First-principles data

DFT-PBEsol predicts that the band of the antisymmetric Si-Cl stretch of Cl bonded to Si (one mode per cell) at the reacting site after the step SiCl2(g) → SiCl2* (at the two atoms of one dimer (bare Ge and bare Ge)) on otherwise H-terminated Si(001)-2×1 (2.4 nm² cell) (remark: the product may have lower forms) has a harmonic wavenumber of 555 1/cm.